DFT results

| Crystal | Space group | System | Functional | Remark | Result |
|---|---|---|---|---|---|
| Gd-doped wurtzite GaN with Gd on 8.33% of cation sites | - | (0001) growth plane, +2% biaxial strain, disorder represented by a single quasi-random Ga$_{44}$Gd$_{4}$N$_{48}$ supercell | r²SCAN+rVV10 | - | ρ 6.221 g/cm^3; effective frequency of polar phonons polarised perpendicular to c 504 1/cm; effective polar phonon frequency along c 474 1/cm |
| Nb-substituted orthorhombic Pca2_1 Hf$_{0.5}$Zr$_{0.5}$O$_{2}$ (Nb on 12.5% of cation sites) compensated by vacancies on 3.12% of cation sites | - | zero stress, one Zr$_{14}$Hf$_{13}$Nb$_{4}$O$_{64}$ special quasirandom structure (SQS) | r²SCAN+rVV10 | - | ρ 7.797 g/cm^3; ω$_{eff}$ of the polar phonons 298 1/cm |
| La-substituted m-phase HfO$_{2}$ (P21/c) with a La cation fraction of 12.5% and a compensating O-vacancy fraction of 3.12% | - | in-plane cell vectors of the polar phase's (111) plane scaled by +2% biaxial strain, own orientation of lowest energy, one special quasi-random Hf$_{28}$La$_{4}$O$_{62}$ cell | r²SCAN+rVV10 | - | ρ 9.774 g/cm^3; ω$_{eff}$ of the polar phonons 311 1/cm |
| CoSi | P2$_{1}$3, cubic | vacancies created by randomly removing Co atoms, 12.0 defects per 100 lattice sites, i.e. 24% of the Co sublattice | PBEsol | - | mass density 5.95 g/cm^3; volume change relative to the perfect crystal with the same number of lattice sites (uncertainty at least 0.5 percentage points) -3.5 % |
| tetragonal (P42/nmc) Hf0.5Zr0.5O2 with Ti on 12.5% of the cation sites | - | clamped to the polar phase's (111) plane at 0% biaxial strain, in its own lowest orientation, one quasi-random Hf14Zr14Ti4O64 cell | r²SCAN+rVV10 | the tetragonal cell is distorted, and is tetragonal only on average | ρ 7.761 g/cm^3; ω$_{eff}$ of the polar phonons 194 1/cm |
| polar orthorhombic (Pca21) HfO2 with Sr on 3.12% of the cation sites and compensating vacancies on 1.56% of the O sites | - | (001) film at +3% biaxial strain, one quasi-random Hf31SrO63 cell | r²SCAN+rVV10 | - | ρ 9.871 g/cm^3; ω$_{eff}$ of the polar phonons 264 1/cm |
| solid Mo(C5H4tBu)2H2 | - | molecular crystal, SG P$\bar{1}$, 2 f.u./primitive cell | rev-vdW-DF2 | - | mass density 1.432 g/cm^3 |
| vacancy-compensated Al-doped Pca2₁ HfO$_{2}$, Al on 6.25% of cation sites and vacancies on 1.56% of O sites | - | (001) growth plane, +1% biaxial strain, disorder represented by a single quasi-random Hf$_{30}$Al$_{2}$O$_{63}$ supercell | r²SCAN+rVV10 | - | ρ 9.992 g/cm^3; ω$_{eff}$ of the polar phonons 286 1/cm |
| polar orthorhombic (Pca21) HfO2 with Sc on 9.38% of the cation sites and P on 9.38% of the cation sites | - | stress-free, one quasi-random Hf26Sc3P3O64 cell | r²SCAN+rVV10 | - | ρ 9.188 g/cm^3; ω$_{eff}$ of the polar phonons 293 1/cm |
| wurtzite ZnO co-doped with Li (4.17% of cation sites) and Ga (4.17% of cation sites) | - | zero stress, one Zn$_{44}$Li$_{2}$Ga$_{2}$O$_{48}$ special quasirandom structure (SQS) | r²SCAN+rVV10 | - | ρ 5.650 g/cm^3; effective frequency of polar phonons polarised perpendicular to c 404 1/cm; effective polar phonon frequency along c 381 1/cm |
| IrF$_{6}$ in the solid state | - | Pnma molecular crystal, 4 f.u. per primitive cell | rev-vdW-DF2 | - | mass density 4.980 g/cm^3; smallest unit cell dimension 5.013 Å; intermediate lattice parameter 8.624 Å; longest lattice parameter 9.449 Å; wavenumber of the softest optical mode at Γ 25 1/cm |
| P21/c monoclinic phase of ZrO$_{2}$ with Ca dopants on 3.12% of cation sites and Mo co-dopants on 3.12% | - | zero stress, one Zr$_{30}$CaMoO$_{64}$ special quasirandom structure (SQS) | r²SCAN+rVV10 | - | ρ 5.777 g/cm^3; ω$_{eff}$ of the polar phonons 342 1/cm |
| wurtzite AlN co-doped with Li (2.08% of cation sites) and Si (4.17% of cation sites) | - | zero stress, one Al$_{45}$Si$_{2}$LiN$_{48}$ special quasirandom structure (SQS) | r²SCAN+rVV10 | - | ρ 3.265 g/cm^3; effective frequency of polar phonons polarised perpendicular to c 675 1/cm; effective polar phonon frequency along c 617 1/cm |
| vacancy-compensated Gd-doped Pca2₁ HfO$_{2}$, Gd on 12.5% of cation sites and vacancies on 3.12% of O sites | - | (111) growth plane, +2% biaxial strain, disorder represented by a single quasi-random Hf$_{28}$Gd$_{4}$O$_{62}$ supercell | r²SCAN+rVV10 | - | ρ 9.890 g/cm^3; ω$_{eff}$ of the polar phonons 254 1/cm |
| W | Im-3m | randomly placed Al atoms on W sites, 12.0 per 100 lattice sites | PBEsol | - | mass density 17.8 g/cm^3; volume change relative to the perfect crystal with the same number of lattice sites (uncertainty at least 0.5 percentage points) -0.8 % |
| wurtzite AlN with Ca on 8.33% of the cation sites and Si on 8.33% of the cation sites | - | (0001) film at +3% biaxial strain, one quasi-random Al40Ca4Si4N48 cell | r²SCAN+rVV10 | - | ρ 3.137 g/cm^3; effective frequency of polar phonons polarised perpendicular to c 582 1/cm; effective polar phonon frequency along c 550 1/cm |
| Hf$_{0.5}$Zr$_{0.5}$O$_{2}$, polar orthorhombic phase (Pca21) | - | (001) growth plane, -3% biaxial strain, disorder represented by a single quasi-random Hf$_{16}$Zr$_{16}$O$_{64}$ supercell | r²SCAN+rVV10 | - | ρ 8.612 g/cm^3; ω$_{eff}$ of the polar phonons 337 1/cm |
| solid Zn2(C7H12NS2)4 (C7H12NS2 has SMILES S=C([S-])N1CCCCCC1) | - | molecular crystal, SG P21/c, 2 f.u./primitive cell | rev-vdW-DF2 | - | mass density 1.583 g/cm^3; length of the crystallographic unique axis 10.237 Å |
| Al(C$_{7}$H$_{13}$N)Cl$_{2}$H (solid, SMILES for C$_{7}$H$_{13}$N: C$_{1}$CN$_{2}$CCC$_{1}$CC$_{2}$) | - | molecular crystal, space group P21/c, hypothetical packing copied from the Ga analogue | rev-vdW-DF2 | - | mass density 1.407 g/cm^3; length of the crystallographic unique axis 15.717 Å; wavenumber of the softest optical mode at Γ 26 1/cm |
| CuAl2 | I4/mcm | randomly placed Al vacancies, 6.2 per 100 lattice sites, or 9% of the Al sites | PBEsol | - | mass density 4.40 g/cm^3; volume change relative to the perfect crystal with the same number of lattice sites (uncertainty at least 0.5 percentage points) -2.4 % |
| P42/nmc-phase Hf$_{0.5}$Zr$_{0.5}$O$_{2}$ whose cation sites are 6.25% Nb and whose anion sites are 3.12% N | - | zero stress, one Hf$_{15}$Zr$_{15}$Nb$_{2}$O$_{62}$N$_{2}$ special quasirandom structure (SQS) | r²SCAN+rVV10 | - | ρ 8.171 g/cm^3; ω$_{eff}$ of the polar phonons 184 1/cm |
| P42/nmc ZrO$_{2}$ in which silicon atoms grouped on neighbouring sites replace 12.5% of the host cations | - | Zr$_{28}$Si$_{4}$O$_{64}$ supercell, zero stress | r²SCAN+rVV10 | the tetragonal cell is distorted, and is tetragonal only on average | ρ 5.803 g/cm^3; ω$_{eff}$ of the polar phonons 256 1/cm |
| lanthanum–aluminum co-doped tetragonal Hf$_{0.5}$Zr$_{0.5}$O$_{2}$ (P42/nmc), on 3.12% and 3.12% of cation sites respectively, with 1.56% of O sites vacant as compensation | - | zero stress, one Hf$_{15}$Zr$_{15}$LaAlO$_{63}$ special quasirandom structure (SQS) | r²SCAN+rVV10 | the tetragonal cell is distorted, and is tetragonal only on average | ρ 8.131 g/cm^3 |
| solid Ta(acac)(OEt)4 | - | molecular crystal, space group P21/c, 4 formula units per primitive cell | rev-vdW-DF2 | - | mass density 1.761 g/cm^3; length of the crystallographic unique axis 14.842 Å |